Formula, Space group, System, Method, Remark, Result
Mo, Im-3m, "brittle cleavage parallel to the (211) crystallographic plane, cleaved between atomic layers spaced 1.29 Å apart", RPBE on rescaled r2SCAN geometries, not checked against measurements, "relaxed cleavage energy (sum over both faces, 1×1 cell) 5.46 J m-2; unrelaxed cleavage energy (total for both faces) 6.03 J m-2; rigid-block cohesive strength estimated at the separation of maximum traction in r2SCAN 35.0 GPa"
TaC, Fm-3m, "brittle cleavage parallel to the (110) crystallographic plane, interlayer spacing 1.58 Å at the cut, mixed Ta/C termination on both faces", PBEsol on rescaled r2SCAN geometries, not checked against measurements; may be of another magnetic state; may depend on the slab's thickness, "relaxed cleavage energy (sum over both faces, 1×1 cell) 7.22 J m-2"
Co, P63/mmc, "(0001) cleavage through a layer of substitutional V on Co sites, vanadium sheet concentration 4.78/nm², equivalent to 1 in every 4 primitive planar cells, neutral supercell, split at an interlayer distance of 1.98 Å", r2SCAN on rescaled PBEsol geometries, not checked against measurements, Griffith work of fracture after relaxation (both fracture surfaces together) 4.40 J m-2
Ru, P63/mmc, "cleavage through a sheet of Si on Ru sites in the (0001) plane, 3.95 Si per nm² or 1 per 4 primitive cells of the plane, neutral cell, cut between atomic planes 2.13 Å apart", r2SCAN meta-GGA, not checked against measurements, Griffith work of fracture after relaxation (both fracture surfaces together) 5.10 J m-2